Calculated properties

According to SevenNet-0 (machine-learned potential), Ta3Fe3Ni3Al2Ga (Imm2) has an energy of formation of -0.4 eV/atom. According to r2SCAN+SOC, PbRuTeO6 (P312) (pressure: 10 GPa) has a net moment of 0.2 μB/atom. According to vdW-DF-cx, SrCaCdAsP (Cmc21) has an energy of formation of -1.1 eV/atom. At the DFT-r2SCAN level, CdHg2S3 (Cmc21) shows a mean electron mass of 0.06 m_e. According to vdW-DF, Cr2InB2 (Cmmm) has a density of states within about 0.4 eV of the Fermi level of 0.757 states/eV per atom. At the PBEsol+SOC level, FrPb2F5 (I4/mmm) (remark: doubtful: it includes the strain energy of another functional's geometry) shows an energy of formation of -2.4 eV/atom. At the DFT-r2SCAN level, InNbCu4 (F-43m) (remark: doubtful) shows a density of states within about 0.2 eV of the Fermi level of 0.505 states/eV per atom and a largest spin moment on one atom of 1.413 μB. At the DFT-r2SCAN level, Li2BaSnO4 (I-42m) shows a lowest optical phonon at the zone centre (negative if imaginary) of 131.0 cm⁻¹, a mean electronic relative permittivity of 3.455, a long-wavelength refractive index (mean over directions) of 1.859 and a birefringence (extraordinary less ordinary index) of 0.037. According to MS-PBEl, Ag4CaSb2 (R-3m) has an energy of formation of -0.3 eV/atom. According to DFT-r2SCAN, Zr2Ir2BiSb (P-4m2) has a lowest optical phonon at the zone centre (negative if imaginary) of 93.32 cm⁻¹. According to DD-RSH-CAM, LaCl2I (R-3m) has a computed band gap of 4.7 eV. According to mBEEF, Zr3PdAl3Ge2 (P-62m) has a volume of 17 Å³/atom. According to DFT-HSE06, AuSbO4 (I-4) (remark: doubtful) has a hole mass (harmonic mean over directions) of 2.392 m_e. According to DFT-r2SCAN, KAlO2 (P63/mmc) has a static permittivity of 9. At the DFT-r2SCAN level, Sn2S3Se (Ima2) (biaxial ε∥ = -2%, (001) plane) shows a computed band gap of 1.0 eV. At the AM05 level, Ca3BSbO3 (P63/mmc) shows a computed band gap of 2.2 eV.